First-principles data

At the HSE06 on r2SCAN geometries level, an O atom (bonded to 2 In and 1 Zn; 3.58 Å from the defect) at an O vacancy holding two H (charge 0; as two H on metals; the missing O was bonded to 2 In and 1 Zn; nearest metals In at 2.0 Å, In at 2.1 Å, Zn at 2.2 Å, Ga at 2.9 Å and Zn at 3.3 Å) in non-crystalline InGaZnO4 formed by cooling at 3 kelvin per picosecond (remark: such values missed their lab check; a learned potential made the glass; the sign means little, as η is near 1) shows a NQCC C_Q for ¹⁷O of -4.95 MHz.